Computed values

Crystal  Symmetry  Case  Method  Result
Pb3Pd2  P6_3/mmc  -  DFT (r2SCAN)  calculated electronic band gap 0.0 eV
Co8MoWTa2  P3m1  -  DFT (r2SCAN)  C13 142.1 GPa; C33 307.4 GPa; C44 72.13 GPa; maximum spin magnetic moment on a single atom 1.828 μB; ν (Hill average) 0.330; aggregate compressional wave velocity VP 5.117 km/s
PbHg3SSe3  P3m1  -4.5% biaxial strain in the (0001) plane  vdW-DF3-opt2  cell volume per atom 29 Å^3/atom
Pt3Nb  Pm-3m  +0.75% uniaxial strain along [001]  hybrid DFT (HSE06)  calculated electronic band gap 0.0 eV